Computed values

Calculations on monoclinic Cs3Rb3ZnCoO5 [#8] with r²SCAN+U shifted to the HSE06 gap yield a refractive index at 589 nm (at 28° from c) of 1.84, a refractive index at 589 nm (along b) of 1.89 and a refractive index at 589 nm (at 34° from a) of 1.93.
With r²SCAN+rVV10 shifted to the HSE06 gap, we obtain for rhombohedral Sr2AsI [#166] a refractive index at 589 nm (across c) of 2.66 and a refractive index at 589 nm (along c) of 2.58.
Calculations on monoclinic C4H14Br4N2Pd [#14] with r²SCAN+rVV10 shifted to the HSE06 gap yield a refractive index at 589 nm (nearly perpendicular to the bc plane) of 2.00, a refractive index at 589 nm (along b) of 2.93 and a refractive index at 589 nm (at 3° from c) of 2.98.
Calculations on monoclinic C19H14Cl2O3 [#4] with r²SCAN+rVV10 shifted to the HSE06 gap yield a refractive index at 589 nm (at 27° from a) of 1.68, a refractive index at 589 nm (along b) of 1.77 and a refractive index at 589 nm (at 29° from c) of 1.95.